(101)-oriented SiO₂ in the alpha-cristobalite phase with 4.9 surface Cl atoms per nm², etch step (*O)3SiCl + H2O(g) → (*O)2SiCl(OH) + *OH (H2O breaking the Si-O back bond), 1.63 nm² supercell by transition-state theory on RPBE//r²SCAN+rVV10 (remark: r2SCAN+rVV10 missed its lab check on barriers) → log10 of the rate of crossing the barrier in s⁻¹ (from the gas at 1 Torr, per free site, 25 °C) -25.1, log10 of the rate of crossing the barrier in s⁻¹ (from the gas at 1 Torr, per free site, 250 °C) -13.4, log10 of the rate of crossing the barrier in s⁻¹ (from the gas at 1 Torr, per free site, 600 °C) -7.1
Ge(111), with one H on each top Ge atom, etch step Br2(g) → Br (on a further Ge and a further Ge) + Br (on a further H), with the surface's Ge-Ge and Ge-H parted, which frees HBr (the first reaction of Br2 near the Ge-Ge back bond of (*Ge)GeBr3; once the site has reacted with 2 HBr), 1.25 nm² cell by transition-state theory on RPBE//r²SCAN+rVV10 (remark: r2SCAN+rVV10 missed its lab check on barriers; a lower path may exist; another bond may react more easily; the saddle may be that of another motion) → log10 of the rate of crossing the barrier in s⁻¹ (from the gas at 1 Torr, per free site, 25 °C) -20.6, log10 of the rate of crossing the barrier in s⁻¹ (from the gas at 1 Torr, per free site, 250 °C) -11.1, log10 of the rate of crossing the barrier in s⁻¹ (from the gas at 1 Torr, per free site, 600 °C) -6.0